DFT results

compound & case & functional & remark & ¹⁷O isotropic hfcc [MHz] & principal ¹⁷O HFCC (smallest in magnitude) [MHz] & principal ¹⁷O hyperfine coupling constant of intermediate magnitude [MHz] & principal ¹⁷O hyperfine coupling constant of largest magnitude [MHz] \\
\hline
InGaZnO$_4$ in a low-density amorphous state at 5.53 g/cm³ & O atom (neighbours Zn at 2.02 Å (which has 4 O), In at 2.15 Å (6 O), In at 2.24 Å (6 O), In at 2.31 Å (5 O); 3.21 Å from the defect) at an O vacancy (charge +1; the missing O was bonded to 2 In and 1 Zn; nearest metals In at 2.1 Å, In at 2.1 Å, Zn at 2.7 Å, Zn at 3.6 Å and Zn at 3.7 Å) & LAK on r²SCAN geometries & not checked against measurements; a learned potential made the glass; it may ionize in a larger cell; this form is never the stable one in HSE06 & -42.3 & -36.0 & -36.0 & -55.0 \\